When Rh4FeGe2 [R-3m] is calculated with DFT (r2SCAN), the ΔH_f is -0.5 eV atom⁻¹.
When RbGd2CuTe4 [Cmcm] is calculated with r2SCAN+rVV10, the ΔH_f is -1.3 eV atom⁻¹.
When Bi2Pb2AuPd3 [Cm] is calculated with DFT (r2SCAN), the ΔH_f is -0.2 eV atom⁻¹.
We ran DFT (r2SCAN) on BaCu4S4 [I4/m] and found that its ΔH_f is -0.8 eV atom⁻¹.